Calculated properties

Task: estimate the PBE+D3(BJ) result for ScTaCl8 [P2].
Answer: formation energy -1.7 eV/atom

Task: estimate the DFT (PBE) result for NbTi3Si3Ge [Pm] (remark: doubtful: it includes the strain energy of another functional's geometry).
Answer: formation energy -0.4 eV/atom

Task: estimate the DFT-LDA result for rock-salt boron nitride (remark: doubtful: it includes the strain energy of another functional's geometry).
Answer: formation energy 0.1 eV/atom
Experimentally, BN (phase not stated) has a formation enthalpy of -254 kJ/mol (298 K).

Task: estimate the PET-OMat-S (machine-learned potential) result for Pd2Pt2GeSi3 [Pm].
Answer: formation energy -0.6 eV/atom

Task: estimate the MACE-MPA-0 (machine-learned potential) result for HfTiSe4 [P-4m2].
Answer: formation energy -0.9 eV/atom

Task: estimate the MS2 result for Sr2PbZrO6 [Fm-3m] (remark: doubtful: it includes the strain energy of another functional's geometry).
Answer: formation energy -2.6 eV/atom

Q: What does DFT (PBE) give for LiPbH3 [Pm-3m]?
A: The formation energy is 0.2 eV/atom.

Q: What does DFT (PBE) give for SrCaTi2O6 [Imm2]?
A: The formation energy is -3.1 eV/atom.